DFT results

With LAK on r2SCAN geometries, we obtain for an In atom (bonded to 5 O at 2.07 to 2.21 Å) in a-InGaZnO₄ (cooling rate 3 K/ps) (defect-free, quenched sample 3) (remark: such values missed their lab check, which had only other elements; a learned potential made the glass) a ¹¹⁵In NQCC (C_Q) of 215 MHz.
Calculations on an In atom (neighbours O at 2.07, 2.07, 2.11, 2.16 and 2.36 Å; nearest metal Zn at 3.11 Å; 2.34 Å from the defect) at an O vacancy (charge +2; the missing O was bonded to 4 In; nearest metals In at 2.0 Å, In at 2.1 Å, In at 2.3 Å, In at 2.6 Å and In at 3.4 Å) in a-InZnO (In:Zn = 2:1) with LAK on r2SCAN geometries (remark: such values missed their lab check, which had only other elements; a learned potential made the glass) yield a ¹¹⁵In NQCC (C_Q) of -195 MHz and an EFG asymmetry parameter η of 0.54.
Calculations on an In atom (bonded to 6 O at 2.07 to 2.52 Å) in a-InGaZnO (In:Ga:Zn = 3:1:2) (defect-free, quenched sample 4) with HSE06 on r2SCAN geometries (remark: such values missed their lab check, which had only other elements; a learned potential made the glass) yield a ¹¹⁵In NQCC (C_Q) of -259 MHz.
Calculations on an In atom (bonded to 5 O; 2.66 Å from the defect) at interstitial H (charge -1; as a hydroxyl; nearest metals Zn at 2.5 Å, Zn at 2.5 Å, Zn at 2.6 Å, In at 2.7 Å and In at 2.7 Å) in a-InGaZnO (In:Ga:Zn = 2:1:3) with LAK on r2SCAN geometries (remark: such values missed their lab check, which had only other elements; a learned potential made the glass; metals trap two of the electrons, and in HSE06 such forms are almost never as stable as charge +1; includes a lasting rearrangement of the glass) yield a ¹¹⁵In NQCC (C_Q) of -309 MHz.
Calculations on an In atom (bonded to 5 O; to 6 O without the defect; 2.56 Å from the defect) at an O vacancy (charge 0; the missing O was bonded to 4 In; nearest metals In at 1.9 Å, In at 2.2 Å, In at 2.6 Å, In at 2.7 Å and Zn at 3.2 Å) in a-InGaZnO (In:Ga:Zn = 2:1:1) with HSE06 on r2SCAN geometries (remark: such values missed their lab check, which had only other elements; a learned potential made the glass) yield a ¹¹⁵In NQCC (C_Q) of -92 MHz.
With HSE06 on r2SCAN geometries, we obtain for an In atom (with a share of the trapped electrons; neighbours O at 2.12, 2.19, 2.21 and 2.30 Å; nearest metal In at 2.99 Å; 3.92 Å from the defect) at interstitial H (charge -1; as a hydroxyl; nearest metals In at 2.6 Å, In at 2.7 Å, In at 2.7 Å, In at 3.2 Å and In at 3.2 Å) in amorphous In₂O₃ (remark: such values missed their lab check, which had only other elements; a learned potential made the glass; it may ionize in a larger cell; metals trap two of the electrons, and in HSE06 such forms are almost never as stable as charge +1; includes a lasting rearrangement of the glass) a ¹¹⁵In NQCC (C_Q) of 170 MHz and an EFG asymmetry parameter η of 0.79.
Calculations on an In atom (bonded to 6 O at 2.05 to 2.29 Å) in amorphous In-Ga oxide (In:Ga = 3:1) (defect-free, quenched sample 2) with LAK on r2SCAN geometries (remark: such values missed their lab check, which had only other elements; a learned potential made the glass) yield a ¹¹⁵In NQCC (C_Q) of -227 MHz.
With LAK on r2SCAN geometries, we obtain for an In atom (with a share of the trapped electrons; neighbours O at 2.19, 2.29, 2.36 and 2.45 Å; nearest metal Zn at 2.55 Å; 2.69 Å from the defect) at interstitial H (charge -1; as a hydroxyl; nearest metals Zn at 2.5 Å, In at 2.7 Å, Ga at 2.7 Å, Ga at 2.9 Å and Ga at 3.0 Å) in a-InGaZnO (In:Ga:Zn = 2:1:2) (remark: such values missed their lab check, which had only other elements; a learned potential made the glass; it may ionize in a larger cell; metals trap two of the electrons, and in HSE06 such forms are almost never as stable as charge +1; includes a lasting rearrangement of the glass) a ¹¹⁵In NQCC (C_Q) of -302 MHz and an EFG asymmetry parameter η of 0.35.